First-principles data

Calculations on AlO4W in #14 with r2SCAN+U yield a formation energy of -2.66 eV per atom.

With r2SCAN+rVV10, we obtain for AgBi2Te4 in #166 a shear modulus of 10 GPa and a Young's modulus of 28 GPa.

With r²SCAN, we obtain for the GaGe3NbTi (110) surface in #5 a surface energy of 1.46 J/m².

With r²SCAN, we obtain for the Li2Mo3Se4 (100) surface in #2 (remark: may be polar) a surface energy of 0.56 J/m².

With HSE, we obtain for In2LaLi3Pt2 in #166 a theoretical band gap of 0.00 eV.

Calculations on BIr2Li2 in #127 with r²SCAN yield a formation energy of -0.36 eV per atom.

With r2SCAN+rVV10, we obtain for the As5Ga4In (102) surface in #4 an ionization potential of 5.13 eV.

Calculations on Hf7N18Ta5 in #143 with r²SCAN yield a formation energy of -1.49 eV per atom.

Calculations on Co8Ga3Li3Sn5Ta8 in #160 with r²SCAN yield a net magnetic moment of 0.00 μB per atom.

Calculations on a (103) slab of antimony selenide bromide (SbSeBr) in #11 with r2SCAN+D4 yield a surface energy of 0.20 J/m².

With HSE, we obtain for RbTaW2Se6 in P-62m a theoretical band gap of 1.54 eV.

With r2SCAN+rVV10, we obtain for tantalum triselenide (TaSe3) in #11 a volume of 21.3 Å³ per atom.

With GGA-PBEsol, we obtain for CHfTi in #194 a formation energy of -0.59 eV per atom.

With r2SCAN+rVV10, we obtain for CaSnSe2 in P4/mmm a density of 4.98 g/cm³, an energy above competing phases of 24 meV/atom, a cohesive energy of 4.15 eV/atom and a states at Fermi level of 0.00 per eV per atom.

Calculations on Zr3TeO8 in Pca21 with r²SCAN yield a formation energy of -3.05 eV per atom.

With r²SCAN, we obtain for BaCaZn in #164 a formation energy of -0.14 eV per atom.